DFT results

At the r²SCAN+U level, Na2BaCrO4 in I-42m shows a field gradient Vzz (Na) of 2.54 ×10²¹ V/m², a field gradient's asymmetry (Na) of 0.00, a quadrupole coupling size (Na) of 6.40 MHz, a highest NQR line (Na) of 3.20 MHz, a field gradient Vzz (Ba) of -6.48 ×10²¹ V/m² and a field gradient's asymmetry (Ba) of 0.00.

According to r²SCAN, Sc4Pd2ZnIn in R-3m has a field gradient Vzz (Pd) of -0.09 ×10²¹ V/m², a field gradient's asymmetry (Pd) of 0.00, a quadrupole coupling size (Pd) of 1.39 MHz, a highest NQR line (Pd) of 0.417 MHz, a field gradient Vzz (Zn) of 0.90 ×10²¹ V/m² and a field gradient's asymmetry (Zn) of 0.00.

At the r²SCAN level, Sc3Ni2Si2 in Pbcm shows a field gradient Vzz (Ni) of 5.02 ×10²¹ V/m², a field gradient's asymmetry (Ni) of 0.04, a quadrupole coupling size (Ni) of 19.7 MHz and a highest NQR line (Ni) of 9.83 MHz.

At the r²SCAN+rVV10 level, CrSnSe3 in R-3 shows a field gradient Vzz (Cr) of -0.53 ×10²¹ V/m², a field gradient's asymmetry (Cr) of 0.00, a quadrupole coupling size (Cr) of 1.92 MHz, a highest NQR line (Cr) of 0.961 MHz, a field gradient Vzz (Sn) of -10.4 ×10²¹ V/m² and a field gradient's asymmetry (Sn) of 0.00.

At the r²SCAN level, Sc2Pt4Ga3 in C2/m shows a field gradient Vzz (Sc) of 4.79 ×10²¹ V/m², a field gradient's asymmetry (Sc) of 0.01, a quadrupole coupling size (Sc) of 25.5 MHz and a highest NQR line (Sc) of 5.46 MHz.

At the r²SCAN level, LaAuIn4 in Cmcm shows a field gradient Vzz (La) of 5.79 ×10²¹ V/m², a field gradient's asymmetry (La) of 0.19, a quadrupole coupling size (La) of 28.8 MHz and a highest NQR line (La) of 6.16 MHz.

At the r²SCAN+rVV10 level, TlCuSbTe3 in P2_1/m shows a field gradient Vzz (Tl) of -2.73 ×10²¹ V/m², a field gradient's asymmetry (Tl) of 0.49, a field gradient Vzz (Cu) of 2.55 ×10²¹ V/m², a field gradient's asymmetry (Cu) of 0.54, a quadrupole coupling size (Cu) of 13.6 MHz and a highest NQR line (Cu) of 7.10 MHz.

According to r²SCAN, ScCo3Ru3P4 in P-6m2 has a field gradient Vzz (Sc) of -1.81 ×10²¹ V/m², a field gradient's asymmetry (Sc) of 0.03, a quadrupole coupling size (Sc) of 9.64 MHz, a highest NQR line (Sc) of 2.07 MHz, a field gradient Vzz (Co) of -2.18 ×10²¹ V/m² and a field gradient's asymmetry (Co) of 0.59.